When ZrTaSi [No. 189] is calculated with MACE-MPA-0 (machine-learned potential), the bulk modulus is 179 GPa.

We ran GW (G0W0@r2SCAN) on SrVNO2 [No. 46] and found that its calculated band gap is 3.07 eV.

When Cd2InGa3O8 [R-3m] is calculated with GGA-PBEsol (remark: doubtful: two programs disagree under PBEsol), the hole mass (harmonic mean over directions) is 2.623 m_e.

We ran GGA-PBEsol on Cd2HfO4 [No. 65] and found that its mean electron effective mass is 0.24 m_e.

We ran r2SCAN+D3(BJ) on Hf2PtSe3Te3 [No. 8] and found that its volume is 26.8 Å³/atom.

When MgPtNiZn [No. 119] is calculated with AM05, the volume is 13.5 Å³/atom.

When Y3FeSb [No. 221] is calculated with optB88-vdW, the volume is 26.2 Å³/atom.

We ran r²SCAN on D022 MoNi3 [No. 139] and found that its formation energy is -0.03 eV/atom.

We ran rev-vdW-DF2 on Ti2RhAl5 [Cmmm] and found that its volume is 15.2 Å³/atom.

We ran r²SCAN on CaIn2P2 [No. 166] and found that its formation energy is -0.77 eV/atom.

When ordered MgSiP1.5Sb0.5 [No. 5] is calculated with PET-OMat-S (machine-learned potential), the lowest optical phonon at the zone centre (negative if imaginary) is 85.86 cm⁻¹.

When Ca2TaO3 [No. 12] is calculated with HSE, the volume is 12.2 Å³/atom.

We ran HSE06+D3(BJ) on Sb2SSe2 [No. 12] and found that its volume is 25.2 Å³/atom.

We ran HSE on Zn2PtAg [No. 123] (remark: doubtful) and found that its mean Fermi velocity is 12.82 10⁵ m/s.

When CsGaF4 [No. 123] is calculated with r²SCAN, the mean electronic relative permittivity is 2.266, the long-wavelength refractive index (mean over directions) is 1.505 and the birefringence (extraordinary less ordinary index) is -0.014.

We ran r2SCAN+SOC on Zr4CdGa [No. 97] (+2% uniaxial strain along [110], other dimensions held) and found that its density of states within about 0.2 eV of the Fermi level is 1.019 states/eV per atom, its energy relative to the unstrained cell is 4.124 meV/atom and its uniaxial stress, positive in tension is 3.087 GPa.